* wurtzite AlN (P63mc), Ga on Al's site next to a vacancy of N, charge 0, spin 1/2, about C1 symmetry, nucleus: N with 3 Al at 1.86 to 1.88 Å and 1 Ga at 1.97 Å, 1.97 Å from the atom with the most spin: HSE06 smallest-magnitude principal value of the ¹⁴N hyperfine tensor 16.3 MHz, principal component of A(¹⁴N) with the second-largest magnitude 16.4 MHz, largest-magnitude principal component of the nitrogen-14 hyperfine interaction 23.4 MHz, core contribution to A_iso(¹⁴N) -1.96 MHz